We ran r²SCAN+rVV10 on I$_6$Li$_2$Mn (R$\bar{3}$) and found that its shear modulus is 9 GPa and its Young's modulus is 23 GPa.

We ran DFT (LDA) on Heusler ScPd2Al (Fm-3m) and found that its ρ is 7.78 g/cm³, its E$_{hull}$ (compound itself excluded from the hull) is -33 meV atom⁻¹ and its density of states at the Fermi energy is 0.47 per eV per atom.

When the (110) surface of BaSrLaBiO6 (P-1) is calculated with DFT-r2SCAN, the E$_{surf}$ is 0.9 J/m^2.

When AgInMg$_2$Se$_4$ (Pmn2$_1$) is calculated with DFT-r2SCAN, the shear modulus is 15 GPa and the Young's modulus is 41 GPa.